Computed values

According to DFT (r2SCAN), β-Ga2O3 (C2/m) with Sc on 4.17% of the Ga sites (1.6×10²¹ cm⁻³) (periodic array of neutral dopants, site beside 6 O, at the undoped r2SCAN lattice, a competing form, moved to the site beside 4 O, site symmetry m) (remark: not checked against measurements) has an energy relative to the preferred form with site symmetry m of 0.82 eV, an interatomic distance from Sc averaged over its first nearest neighbors (1NN) of 1.952 Å, a min. NN distance of Sc of 1.933 Å, a longest Sc nearest-neighbor bond length of 1.981 Å and a Sc offset from the regular lattice position of 0.09 Å.
According to ωB97M-V/C-PCM//B3LYP-D4, the aqueous cleavage of the Si-N bond of Si(NHSiH3)3-NH2 (a cluster model of silicon nitride) by HF with H3PO4 (3 further explicit waters, etchant at 1 mol/L, its parts already together, associative path) (remark: this method missed its lab check) has a Gibbs free energy of the reactant complex relative to the separated reactants at 25 °C of 0.0 kJ mol⁻¹, a free energy of the Si–O bond-forming transition state TS1 relative to the isolated reactants at 25 °C of 17.1 kJ mol⁻¹, a G(first intermediate, adduct) − G(separated reactants) at 25 °C of -2.0 kJ mol⁻¹, a Gibbs free energy of the second transition state (H transfer) relative to the separated reactants at 25 °C of 5.8 kJ mol⁻¹, a relative free energy at 25 °C of the adduct formed as the second intermediate, with the sum of the isolated reactants set to zero of -12.5 kJ mol⁻¹ and a ΔG of TS3 vs. separated reactants (Si-F bond forming, 2 H transfers, 25 °C) of 33.5 kJ mol⁻¹.
According to DFT (r2SCAN), (O2)_i in a-InGaZnO4 (at a void-edge site hosting molecular O2 (S = 1) at q = 0, neither O coordinated to a metal, E_F = E_C, O2 gas reference) (remark: a learned potential made the glass; not checked against measurements, and a related check on crystals missed; without dispersion; one site in one model) has a formation energy in charge state 0 of -0.05 eV.
At the transition-state theory with Eckart tunneling on PW6B95-D3(BJ)//ωB97X-D3(BJ) level, the gas-phase reaction Hf(CH3)2Cp2 + C6H5OH → Hf(OC6H5)(CH3)Cp2 + CH4 (second reactant: a molecular model of a phenolic hydroxyl; surface modeled: an oxidised carbon mask, or a resist) (remark: not checked against measurements) shows a log10 k at 100 °C (high-pressure limit, k in cm³ molecule⁻¹ s⁻¹) of -19.6, a log10 k at 200 °C (high-pressure limit, k in cm³ molecule⁻¹ s⁻¹) of -19.2, a log10 k at 300 °C (high-pressure limit, k in cm³ molecule⁻¹ s⁻¹) of -18.8 and a log10 k at 400 °C (high-pressure limit, k in cm³ molecule⁻¹ s⁻¹) of -18.6.
According to DFT (PBEsol), the [1-10]-oriented step edge on the (110) face of cubic ruthenium monoaluminide in No. 221 (one-layer step without reconstruction, taken from a (4 4 -1) vicinal with 11.9 Å terraces, most stable PBEsol edge at the centre of the chemical potential window, lowest coordination at Al (CN 7), 0.5 more Al per period along the step than bulk and terraces account for, reported for the Al atom of CN 7, counting neighbours out to 3.09 Å) has a displacement u_⊥ from the bulk lattice site (normal to the vicinal plane, positive outwards) of -0.16 Å and a mean signed deviation of bond lengths from their bulk values of -2.6 %.
According to hybrid DFT (HSE06), substitutional Si on an Ga site with added H near the amorphous Al2O3/amorphous InGa3Zn2O8 interface (within non-crystalline InGa3Zn2O8, 2.0 Å from interface no. 1) (remark: one site in one model; the passivant doesn't stay bonded at the defect; its depth differs with its charge; not checked against measurements) has a binding energy with respect to atomic H (positive = exothermic binding) at E_F = E_V of amorphous InGa3Zn2O8 of 5.39 eV, a binding energy of H relative to a free H atom (positive if bound), Fermi level at midgap of amorphous InGa3Zn2O8 of 3.96 eV and a dissociation energy for release of a free H atom, E_F = E_CBM of a-InGa3Zn2O8 of 2.53 eV.
According to PBE0-D3(BJ), gaseous CuCl(SMe2) has a molecular dipole moment of 8.29 D, a highest occupied molecular orbital (HOMO) energy of -6.80 eV, a calculated E_gap (HOMO-LUMO) of 5.96 eV, an E_ZPVE of 207.1 kJ mol⁻¹, a molar entropy under standard conditions of pressure, 298 K of 379 J/(mol K) and a harmonic IR peak position of the most intense band of 1464 cm-1.
At the r2SCAN on HSE06 geometries level, interstitial C in wurtzite AlN in P63mc (charge 0, spin 1, about Cs symmetry) (remark: such values missed their lab check; the ground state is unsure; not corrected for spin contamination; values under 150 MHz may be the supercell's) shows a D_SS of 12393 MHz and a magnitude of the zero-field splitting parameter E (spin-spin contribution only) of 131 MHz.
According to rev-vdW-DF2//PBE0-D3(BJ), the gas-phase reaction SiBrI3 → SiBrI + I2 (remark: not checked against measurements) has a reaction enthalpy at 298 K of 244.1 kJ mol⁻¹.
At the a collision-limit estimate on CCSD(T)//PBE0-D3(BJ) level, the gas-phase reaction [ZnH(SH)]2 → 2 ZnH(SH) (remark: not checked against measurements) shows a log10 k_∞ (s⁻¹), upper bound, 200 °C of 7.8, a log10 k_∞ (s⁻¹), upper bound, 300 °C of 9.5 and a log10 k_∞ (s⁻¹), upper bound, 400 °C of 10.7.
At the LAK on r2SCAN geometries level, an O atom (neighbours Zn at 1.88 Å (which has 4 O), Zn at 2.02 Å (3 O), Zn at 2.05 Å (4 O), In at 2.24 Å (5 O); 2.55 Å from the defect) at interstitial H (charge 0; as H on metal; nearest metals Zn at 1.6 Å, Zn at 2.1 Å, Zn at 2.8 Å, Zn at 3.2 Å and In at 3.3 Å) in amorphous In-Ga-Zn oxide (In:Ga:Zn = 1:1:2) (remark: a learned potential made the glass; the structure isn't a minimum in HSE06; this form is never the stable one in HSE06) shows an oxygen-17 isotropic hyperfine coupling (HFC) of -50.0 MHz, a ¹⁷O hyperfine principal value (smallest in magnitude) of -26.8 MHz, an intermediate-magnitude principal value of the ¹⁷O hyperfine tensor of -27.3 MHz and a largest-magnitude ¹⁷O A-tensor principal component of -96.0 MHz.
At the DFT (r2SCAN) level, Cl in place of Si at the Σ = 5 (310) symmetric tilt grain boundary (tilt axis [001]) in fluorite CoSi2 (1 solute atom per 0.89 nm²) (remark: not checked against measurements; a lower, rearranged form isn't counted; the host has moments that may be an artifact; the fracture surfaces are metastable) shows a Rice-Wang ΔW_sep per solute, most favorable free-surface site on either side of the fracture (< 0 embrittling) of -2.59 eV, a change in work of separation per unit area (solute at its most stable site on either fracture surface) of -0.46 J/m^2 and a solute segregation energy to the free surface of CoSi2, substitutional bulk reference, most favourable site on either fracture surface (negative favours segregation) of -4.86 eV.
At the RPBE level, a single Ag self-adatom on Ag(111) under 3% biaxial compression (remark: the same calculation in r2SCAN+rVV10 missed its lab check on metal adatoms) shows an atomic adsorption energy with respect to the isolated atom (negative means binding) of -1.426 eV.
According to r2SCAN+rVV10, wurtzite-structure AlN containing 6.25 at.% zinc and 2.08 at.% molybdenum relative to total cations (no applied stress, one SQS realization with cell contents Al44Zn3MoN48, uniformly poled (one domain)) (remark: not checked against measurements) has an elastic constant C11 of 387 GPa, an elastic constant C12 of 140 GPa, an elastic constant C13 of 108 GPa, an elastic constant C33 of 351 GPa and an elastic constant C44 of 113 GPa.
At the HSE06 ΔSCF level, a Si atom (bonded to 4 O at 1.60 to 1.65 Å; 2.5 Å into the amorphous SiO2 from the Si/SiO2 interface at the channel's lower face) in a stack of Hf0.5Zr0.5O2/SiO2 on Si(001) (remark: atoms' shifts narrowly missed their lab check; one small model of the interface; the frozen core made Si's shifts 12% too large in test molecules; includes this model's interface dipole) shows a Si 2p chemical shift from the average binding energy in the bulk-like region of the elemental Si of 3.16 eV.
At the CCSD(T)//ωB97X-D3(BJ) level, the gas-phase dissociative electron attachment e⁻ + HNCO → CO + NH⁻ (parent molecule: isocyanic acid) (remark: not checked against measurements) shows a 0 K thermochemical threshold energy of 3.32 eV.
At the r2SCAN + Boltzmann transport level, CsCl-type NiAl(110) with one adsorbed N atom per cell (93 Å² surface cell) (remark: this method missed its lab check on pure metals) shows a diffuse scattering fraction 1 - p (0 for specular scattering) of 0.557, a direction-averaged (ρ − ρ_bulk)·d per surface of a thick film of 7.71 μΩ cm nm, a resistivity size-effect coefficient per surface, Δρ × t, thick-film limit, transport along [001] of 3.90 μΩ cm nm, a resistivity size-effect coefficient per surface, Δρ × t, thick-film limit, transport along [1-10] of 11.56 μΩ cm nm, a diffuse electron scattering cross section per defect of 32.7 Å² and a rise in ρd above the clean-surface value, normalised to one defect per nm² of 4.53 μΩ cm nm.
According to r2SCAN on HSE06 geometries, a missing O atom (v_{O}) in baddeleyite (zirconium(IV) oxide) (charge +1, spin 1/2, on the O site with 3 Zr at a mean 2.09 Å, about C1 symmetry, nucleus: Zr with 6 O at 2.04 to 2.26 Å, with the most spin) has a spin density integrated over the atom's Voronoi cell of 0.269 electrons.
According to rev-vdW-DF2, CH2CHCHCH2(ads) on Ir(211) (simulation cell of 1.09 nm² in the surface plane) (remark: a forced packing, past saturation) has an average binding energy per adsorbate at 4.6 per nm², with negative meaning bound of -1.58 eV and an average binding energy per adsorbate at 5.5 per nm², with negative meaning bound of -0.87 eV.
At the B2GP-PLYP-D3(BJ)//ωB97X-D3(BJ) level, gaseous VO(OH)2 (name: dihydroxooxovanadium) (remark: not checked against measurements; spin-contaminated) shows an electron affinity at the fixed neutral geometry of 0.40 eV.
According to ωB97M-V//r2SCAN+rVV10, the reaction Al* + 3 F* + 3 CH3SH(g) → Al(SCH3)3(g) + 3 HF(g) at the added Al atom (originally bonded to 5 F) on α-AlF3(01-12) with one added AlF3 unit (1.92 nm² cell) (remark: r2SCAN+rVV10 missed its lab check on which materials etch) has a total reaction energy per atom removed of 5.61 eV.
According to HSE06 ΔSCF on r2SCAN geometries, an O atom (neighbours Ga at 1.84 Å (which has 4 O), In at 2.13 Å (6 O), In at 2.27 Å (6 O); 3.88 Å from the defect) at an O vacancy holding one H (charge +1; as H on metal; the missing O was bonded to 1 In, 1 Ga and 1 Zn; nearest metals Ga at 1.8 Å, Zn at 2.0 Å, In at 2.5 Å, Zn at 3.3 Å and In at 3.8 Å) in amorphous InGaZnO_x (In/Ga/Zn molar ratio 5/1/6) (remark: not checked against measurements; a learned potential made the glass; without the cell's charged background, about 0.2 eV higher per unit of positive charge) has an O 1s chemical shift in binding energy, referenced to the average of all O sites in the defect-free film of 0.13 eV.
According to DFT (PBEsol), tetragonal (P42/nmc) HfO2 with Y on 3.12% of the cation sites, Gd on 3.12% of the cation sites and compensating vacancies on 1.56% of the O sites (stress-free, one quasi-random Hf30YGdO63 cell) (remark: the same calculation in r2SCAN+rVV10 missed its lab check) has an energy relative to the polar orthorhombic Pca2_1 phase of 37.7 meV per formula unit.
At the HSE06 ΔSCF on r2SCAN geometries level, the C–K complex (C_{Si}–K_{i}) in alpha-quartz silicon(IV) oxide (charge +1, atom: O with 1 C at 1.43 Å, 1 Si at 1.66 Å and 1 K at 2.39 Å, 1.4 Å from the defect) (remark: such values missed their lab check) shows a ΔBE(O 1s) vs. defect-free bulk of 1.31 eV.